crystal; space group; case; theory; remark; computed band gap [eV]
MoCr2Nb2Ta; Cmmm; (010) plane strained biaxially by -2.4%; TM; -; 0.00
Mo3NbSe7Te; P3m1; under 4.5 GPa; rVV10; -; 0.00
TiHfN2S; I4mm; +1% biaxial strain in (001), no Poisson relaxation; DFT-r2SCAN; -; 1.03
LiCaAs; P4/nmm; -; HSE03; -; 1.61
GaCuBeS3; Cm; cell parameters taken from BeCuGaSe3; mBEEF; -; 0.99
Mg2CaSe3; Immm; cell parameters taken from CaMg2S3; vdW-DF; -; 2.69
rubidium hexabromotitanate(IV); I4/m; cell parameters taken from Rb2ZrBr6; evGW0@r²SCAN; -; 4.36
Ta2Mn2Ir3Rh; Fmmm; -; DFT-r2SCAN; doubtful: it relaxed to a cell whose proportions differ from the given one's by over 8%; 0.00